DFT results

α-cristobalite SiO2(101) with 4.9 single silanols per nm², C atom (in C8H12HfNO2; bonded to H and 2 O) of the adsorbed product of the step O-Hf(C5H5)(NMe2)2* + HCOOH → O-Hf(C5H5)(NMe2)(O2CH)* + HNMe2 (earlier: HfCp(NMe2)3 binds at O-H and loses NMe2 as HNMe2), coverage 0.61 per nm² | PBEsol ΔSCF on r²SCAN+rVV10 geometries (remark: its lab check passed, but had no case like this; the product may have lower forms; less sure, as electrons probably drifted into a level that the hole pulls down) | BE(C 1s) relative to E_vac of the surface prior to adsorption (single-line experimental calibration) 294.05 eV